Calculated properties

As measured, BaTiO3 (Pm-3m) has a band gap of 3.41 eV (thermal gap from high-temperature equilibrium conductivity (above 600 C), conductivity minimum vs PO2). cubic BaTiO₃ was studied in GW (G0W0 from PBE), where its calculated band gap equals 3.07 eV.